{"compound": "BCl3 on the 2×1 reconstructed Si(100) surface terminated by one F per dimer atom", "system": "adsorbed without dissociation, 0.85/nm²", "method": "r2SCAN+rVV10", "remark": "at best metastable, as a reacted form is lower in r2SCAN+rVV10", "shortest nonbonded distance from B of the adsorbed species to F of the substrate surface [Å]": 2.74, "maximum change in B–Cl bond length upon adsorption [Å]": 0.009}
{"compound": "BCl3 on F- and NH-terminated β-Si3N4(0001) (6.0 and 6.0 per nm², respectively)", "system": "adsorbed without dissociation, 0.67/nm²", "method": "r2SCAN+rVV10", "shortest nonbonded distance from B of the adsorbed species to F of the substrate surface [Å]": 2.78, "maximum change in B–Cl bond length upon adsorption [Å]": 0.010}